## cubic Al2Pd [Fm-3m], ε_biax = +2.4% in the (001) plane
PET-MAD-S 1.6 (machine-learned potential) results
volume: 18 Å³/atom